InGaZnO4 in a low-density amorphous state at 5.53 g/cm³, O atom (of those within 4 Å) whose 1s level changes most at an O vacancy (charge +2); LAK with a full core hole on r²SCAN geometries (remark: such values missed their lab check; a learned potential made the glass; some sites include a lasting rearrangement of the glass); ⟨E_onset⟩ of the O K edge (mean of 3 sites coordinated to 2 In + 1 Ga + 1 Zn, σ_abs = 0.25 Mb, broadening 1 eV, aligned to exp. ZnO peak) 531.33 eV; ⟨E_onset⟩ of the O K edge (mean of 4 sites coordinated to 1 In + 1 Ga + 1 Zn, σ_abs = 0.25 Mb, broadening 1 eV, aligned to exp. ZnO peak) 531.61 eV; ⟨E_onset⟩ of the O K edge (mean of 4 sites coordinated to 1 In + 1 Ga + 2 Zn, σ_abs = 0.25 Mb, broadening 1 eV, aligned to exp. ZnO peak) 531.86 eV; center of gravity of the O K-edge absorption from 528 to 548 eV (mean of 33 sites, 1 eV broadening, energy scale calibrated to the measured ZnO peak) 538.32 eV; center of gravity of the O K-edge absorption spectrum between 528 and 548 eV (broadened by 1 eV, calibrated against the measured peak of ZnO, lowest of 33 sites) 537.78 eV; O K-edge absorption centroid (528–548 eV, 1 eV broadening, calibrated to the measured ZnO peak, maximum over 33 sites) 539.09 eV
a-In-Ga-O (cation ratio In:Ga = 1:2), O atom (neighbours Ga at 1.88 Å (which has 4 O), Ga at 1.90 Å (4 O), Ga at 1.91 Å (4 O); 2.08 Å from the defect) at an O vacancy (charge +2; the missing O was bonded to 3 Ga; nearest metals Ga at 2.0 Å, Ga at 2.1 Å, Ga at 2.2 Å, In at 3.2 Å and Ga at 3.7 Å), broadening width 1 eV, energies corrected to reproduce the experimental peak in ZnO; r²SCAN with a full core hole (remark: such values missed their lab check; a learned potential made the glass; includes a lasting rearrangement of the glass); oxygen K-edge XAS onset (0.25 Mb cross-section threshold) 533.05 eV; centre of gravity of the oxygen K-edge X-ray absorption spectrum over 528–548 eV 538.77 eV; O K-edge XANES peak energy (peak 1 of 3) 534.4 eV; O K-edge absorption peak energy (2nd of 3 peaks) 537.4 eV; oxygen K-edge NEXAFS peak position (3rd peak out of 3) 546.3 eV
a-Ga-Zn-O (cation ratio Ga:Zn = 2:1), O atom (neighbours Ga at 1.83 Å (which has 4 O), Ga at 1.85 Å (4 O), Zn at 1.98 Å (4 O)), pristine structure from quench run 6, 1 eV line broadening, absolute energy scale set by the measured peak of ZnO; LAK with a full core hole on r²SCAN geometries (remark: such values missed their lab check; a learned potential made the glass); oxygen K-edge XAS onset (0.25 Mb cross-section threshold) 532.55 eV; centre of gravity of the oxygen K-edge X-ray absorption spectrum over 528–548 eV 538.80 eV; O K-edge XANES peak energy (peak 1 of 3) 534.3 eV; O K-edge absorption peak energy (2nd of 3 peaks) 539.4 eV; oxygen K-edge NEXAFS peak position (3rd peak out of 3) 542.9 eV
amorphous In-Zn oxide (In:Zn = 2:1), O atom (neighbours In at 2.13 Å (which has 5 O), In at 2.16 Å (6 O), In at 2.18 Å (6 O)), defect-free, quenched sample 3, 1 eV broadening, energy scale calibrated to ZnO's measured peak; r²SCAN with half a core hole (remark: such values missed their lab check; a learned potential made the glass); oxygen K-edge XAS onset (0.25 Mb cross-section threshold) 530.97 eV; centre of gravity of the oxygen K-edge X-ray absorption spectrum over 528–548 eV 537.98 eV; O K-edge XANES peak energy (peak 1 of 3) 532.8 eV; O K-edge absorption peak energy (2nd of 3 peaks) 536.3 eV; oxygen K-edge NEXAFS peak position (3rd peak out of 3) 538.1 eV
a-In-Ga-O (cation ratio In:Ga = 1:1), O atom (neighbours Ga at 1.83 Å (which has 4 O), Ga at 1.86 Å (5 O), In at 2.16 Å (6 O)), pristine structure from quench run 6, 1 eV line broadening, absolute energy scale set by the measured peak of ZnO; r²SCAN with half a core hole (remark: such values missed their lab check; a learned potential made the glass); oxygen K-edge XAS onset (0.25 Mb cross-section threshold) 532.86 eV; centre of gravity of the oxygen K-edge X-ray absorption spectrum over 528–548 eV 538.99 eV; O K-edge XANES peak energy (peak 1 of 2) 534.9 eV; O K-edge absorption peak energy (2nd of 2 peaks) 536.7 eV
amorphous phase of In-Ga-Zn-O with 2:3:1 cation stoichiometry, O atom (neighbours Ga at 1.86 Å (which has 4 O), In at 2.12 Å (6 O), In at 2.30 Å (6 O), Zn at 2.39 Å (5 O)), pristine structure from quench run 4, 1 eV line broadening, absolute energy scale set by the measured peak of ZnO; r²SCAN with half a core hole (remark: such values missed their lab check; a learned potential made the glass); oxygen K-edge XAS onset (0.25 Mb cross-section threshold) 531.86 eV; centre of gravity of the oxygen K-edge X-ray absorption spectrum over 528–548 eV 538.58 eV; O K-edge XANES peak energy (peak 1 of 3) 535.4 eV; O K-edge absorption peak energy (2nd of 3 peaks) 537.7 eV; oxygen K-edge NEXAFS peak position (3rd peak out of 3) 540.6 eV
amorphous Ga-Zn oxide (Ga:Zn = 5:1), O atom (neighbours Ga at 1.87 Å (which has 4 O), Ga at 1.91 Å (4 O), Ga at 1.93 Å (4 O); 1.81 Å from the defect) at an O vacancy (charge +2; the missing O was bonded to 2 Ga and 2 Zn; nearest metals Ga at 2.2 Å, Ga at 2.4 Å, Zn at 2.5 Å, Zn at 2.7 Å and Ga at 3.0 Å), 1 eV broadening, energy scale calibrated to ZnO's measured peak; r²SCAN with half a core hole (remark: such values missed their lab check; a learned potential made the glass; includes a lasting rearrangement of the glass); oxygen K-edge XAS onset (0.25 Mb cross-section threshold) 533.24 eV; centre of gravity of the oxygen K-edge X-ray absorption spectrum over 528–548 eV 538.85 eV; O K-edge XANES peak energy (peak 1 of 2) 535.2 eV; O K-edge absorption peak energy (2nd of 2 peaks) 537.8 eV
a-In-Zn-O (cation ratio In:Zn = 5:1), random O atom, pristine; LAK with a full core hole on r²SCAN geometries (remark: such values missed their lab check; a learned potential made the glass); mean O K-edge leading-edge position at 0.25 Mb for the 16 sites with 3 In and 1 Zn in the first coordination shell (1 eV broadening, calibrated to the experimental ZnO peak position) 531.58 eV; mean O K-edge absorption onset over the 18 sites bonded to 4 In (cross-section threshold 0.25 Mb, 1 eV broadening, calibrated to the measured ZnO peak) 531.55 eV; center of gravity of the O K-edge absorption from 528 to 548 eV (mean of 56 sites, 1 eV broadening, energy scale calibrated to the measured ZnO peak) 538.25 eV; center of gravity of the O K-edge absorption spectrum between 528 and 548 eV (broadened by 1 eV, calibrated against the measured peak of ZnO, lowest of 56 sites) 537.76 eV; O K-edge absorption centroid (528–548 eV, 1 eV broadening, calibrated to the measured ZnO peak, maximum over 56 sites) 538.81 eV; O K-edge centroid scatter (1σ, 56 sites) 0.25 eV